Computed values

Compound  Space group  Case  Functional  Remark  Result
monoclinic FeRbS₂(001) surface  C2/c  7.2 Å thick film  GGA-PBEsol  -  mean distance to the closest neighbouring atom 2.404 Å; film thickness measured between the outermost atomic centers 6.747 Å; shortest interatomic contact 2.061 Å
Ni7PdCu4Sn4  Pmmm  -  LDA  doubtful: it includes the strain energy of another functional's geometry  formation energy -0.08 eV per atom
CaAgTeCl  C2/m  -  r²SCAN+D3(BJ)  -  conduction-band effective mass 0.30 m_e
Hf2TiVMo8  P-4m2  -  PET-OMat-S (machine-learned potential)  -  elastic stiffness constant C44 67.98 GPa; highest zone-center phonon frequency of the computed cell 348.6 1/cm; ΔE_mix vs. P4̄m2 TiV₃Mo₈ and P4̄m2 Hf₃TiMo₈ -1.415 meV atom⁻¹; ν (Hill average) 0.369; polycrystalline longitudinal sound velocity 5.306 km s⁻¹; S-wave velocity of the polycrystalline material 2.417 km s⁻¹
rhombohedral InVO₃  R3c  -  r²SCAN  -  volume per atom 11.3 Å³/atom
monoclinic CrCuBaTe₃(010) surface  P2₁/m  4.2 Å thick film  HISS  -  conduction band minimum below the vacuum level 4.86 eV
rhombohedral InK₃Cl₆  R3̄  neutral Cl monovacancy (V_{Cl}), 30-atom supercell, referenced to the pure elements  HSE  doubtful: it includes the strain energy of another functional's geometry  formation enthalpy 2.95 eV
NiAgCu2  I4/mmm  (100) surface, 7.5 Å film  LDA  doubtful  average DOS within approximately ±0.2 eV of the Fermi level 0.604 states/eV per atom
monoclinic Ti₂GeO₆(001) surface  C2/c  10.1 Å thick film  GGA-PBEsol  -  IP 7.48 eV
monoclinic Zn₆SeTe₅  Cm  neutral Zn monovacancy (V_{Zn}) (site 3 of 6), simulation box of 36 atoms  HSE  doubtful: the run may have ended in a false, metastable or unconverged electronic or spin state  theoretical largest eigenvalue gap in the neighborhood of the Fermi level 1.782 eV; theoretical E_LUMO − E_HOMO 0.000 eV
Sr2Ca2SnPb3Te8  C2/m  -  PET-OMAD-S (machine-learned potential)  -  formation energy -0.98 eV per atom
tetragonal SnFe₂Ba₃O₉  P4/mmm  Fe-site Zn (Zn_{Fe}), substitution level 1/4  GGA-PBEsol  -  substitution energy 0.55 eV